Within r²SCAN-D4//ωB97X-D3(BJ), gaseous CoI⁻ (quartet, anion of: cobalt monoiodide) (remark: the doublet is spin-contaminated, so the true gap may differ much; a ground state's spin is unsure) is found to have an electronic energy of the doublet relative to the quartet of 0.40 eV.
gaseous NbI2 (name: niobium diiodide) was studied in B2GP-PLYP-D3(BJ)//ωB97X-D3(BJ) (remark: the doublet is spin-contaminated, so the true gap may differ much), where its electronic energy of the doublet relative to the quartet equals 0.55 eV.